First-principles data

DFT (PBEsol) gives rhombohedral PtKCsH2 in R3m an average volume per atom of 27.3 Å3/atom.
DFT (PBEsol) gives monoclinic AlOsO4 in P21/c a mean distance between the osmium site and the 6 closest atoms of 1.938 Å.
r2SCAN+D3(BJ) predicts that rhombohedral Sb2Ga2Al3As7 in R3m has an average volume per atom of 25.3 Å3/atom.
hybrid DFT (HSE06) gives orthorhombic CuSr2O3 in Immm ((001) in-plane biaxial strain of +2.4%) (remark: without LO-TO splitting) a top zone-centre optical mode of 511 cm⁻¹.
DFT (r2SCAN) gives tetragonal MnRb2Cl4Br2 in I4/mmm a net magnetization of 0.33 Bohr magnetons per atom.
PET-OMAD-S (machine-learned potential) predicts that tetragonal ordered Mg0.75Zn0.25O in P4/nmm ((001) in-plane biaxial strain of -1.5%) has a strain energy per atom of 4.357 meV atom⁻¹ and an average in-plane stress (tensile positive) of -5.105 GPa.
DFT (r2SCAN) predicts that orthorhombic Rh5W2Mo in Amm2 has an average volume per atom of 14.3 Å3/atom.
DFT (PBEsol) gives orthorhombic CuBa2O3 in Immm a mean density of states in a window of roughly ±0.4 eV centred on E_F of 0.133 states/eV per atom and a max. Γ phonon freq. (computed cell) of 470.7 cm⁻¹.